Simulation summary

Q: What does PBEsol give for Mn3P (space group Cmcm) ([010] axis strained uniaxially by -2.4%)?
A: The a-axis length is 3.477 Å, the lattice parameter b is 14.47 Å, the c-axis lattice parameter is 3.483 Å, the calculated density is 7.420 g/cm3, the avg. NN distance rNN is 2.236 Å and the shortest Mn–neighbor distance in the first coordination shell is 2.185 Å.
Measurements on unstrained Mn3P (I-4) find a density of 6.753 g/cm³ (X-ray).